- Mo((CH3)3CN)2Cl2 adsorbed on Mo(110) precovered with 9.1 NH per nm², A = 1.75 nm²: r2SCAN+rVV10//rev-vdW-DF2 (remark: the same calculation in rev-vdW-DF2 missed its lab check on clean surfaces; the layer rearranges into a higher form than its reference, and a lower one may exist; the layer has a lower arrangement that the search missed) energy of adsorption (negative = exothermic) -4.07 eV
- polar orthorhombic HfO2 (Pca2_1, no. 29), complex of the oxygen vacancy and hafnium-site titanium, -1 charge state, spin-1/2, at the O site with 4 Hf neighbors at an average distance of 2.18 Å, near-C1 symmetry: DD-PBE0 on HSE06 geometries (remark: the electron may be partly the host's own) summed spin population Σρ(Hf) 0.01 electrons, summed spin population Σρ(O) 0.08 electrons, summed spin population Σρ(Ti) 0.91 electrons
- GaAl3P4 (P-43m, no. 215), interstitial chromium, alloy with an ordered atomic arrangement: r²SCAN Bader charge of the Cr atom in charge state +2 0.95 e, Bader charge of the Cr atom in charge state +1 0.78 e, Bader charge of the Cr atom in charge state 0 0.71 e
- gas-phase dissociative electron attachment e⁻ + V(NtBu)Br3 → V(NtBu)Br2⁻ + Br: ωB97M-V//ωB97X-D3(BJ) (remark: not checked against measurements; far from the other functionals; the double hybrid and the other functionals disagree) thermodynamic energy threshold E_thr at 0 K 0.00 eV